Calculations on Mo6CoIr (Pm-3) (+0.75% biaxial strain in the (111) plane) with DFT (PBE) yield a lattice constant a of 4.955 Å, a density of 11.29 g/cm³, a mean distance to the nearest neighbour of 2.520 Å, a shortest distance from Ir to its first shell of neighbours of 2.770 Å, a longest distance from Ir to its first shell of neighbours of 2.787 Å and a strain normal to the (111) plane of -0.811 %.

Calculations on GaB2As2Sb (P3m1) with DFT-LDA (remark: doubtful: the gap is so narrow that the bands may be inverted) yield a hole mass (harmonic mean over directions) of 0.188 m_e.

Calculations on PTO (R3m) (+2% uniaxial strain along [0001]) with DFT-LDA yield a calculated band gap of 2.13 eV.

Calculations on Cd3Zn5 (Pmm2) (at 12 GPa) with DFT (PBEsol) yield a lattice constant a of 2.797 Å, a lattice constant b of 8.799 Å, a lattice constant c of 4.823 Å, a density of 9.292 g/cm³, a mean distance to the nearest neighbour of 2.675 Å and a shortest distance from Cd to its first shell of neighbours of 2.675 Å.

With r2SCAN+D3(BJ), we obtain for HfPtS4 (P2/m) a calculated band gap of 0.99 eV.

Calculations on Sn2SiGeO8 (I-4) with MACE-MPA-0+D3(BJ) (machine-learned potential) yield an energy of formation of -2.06 eV/atom.

Calculations on TiMoAl6 (P4/mmm) with DFT-LDA yield a density of states within about 0.2 eV of the Fermi level of 0.360 states/eV per atom.

With DFT-LDA, we obtain for MgBi (P-6m2) (-2% biaxial strain in the (0001) plane) (remark: without LO-TO splitting) a top optical phonon of 208 cm-1.